Compound	Space group	Case	Method	Remark	Result
NbIrCo2	Amm2	-	SOGGA	doubtful: it includes the strain energy of another functional's geometry	formation energy per atom -0.33 eV atom⁻¹
CuFeBr2I2	#1	ε_biax = +2% in the (010) plane, all other strains zero	DFT-PBEsol	-	electron effective mass 3.24 mₑ
Zr3Te2Se	#12	-	rev-vdW-DF2	-	calculated band gap 0.00 eV
PbAs2S4	#166	-	DFT (r2SCAN)	-	electron effective mass 0.23 mₑ
B1 ZnSe	-	-	AM05	-	density of states within about 0.2 eV of the Fermi energy 0.360 states/eV per atom; average vF 4.771 10⁵ m/s
Sc2Se2Te	#71	under biaxial strain of -1% in the (001) plane	DFT-PBEsol	-	volume per atom 25.5 A^3/atom
InAl2NAs2	P3m1	-	revTPSS	-	calculated band gap 0.00 eV
Li2CaAg2P2	#166	under biaxial strain of -1.6% in the (10-10) plane	DFT (r2SCAN)	-	cell parameter along the c axis 22.37 Å; density 4.610 g cm⁻³; mean NN distance 2.585 Å; shortest Li–neighbor distance in the first coordination shell 2.514 Å; largest Li–ligand distance in the first coordination shell 3.346 Å; εzz (z normal to the (10-10) plane) 1.052 %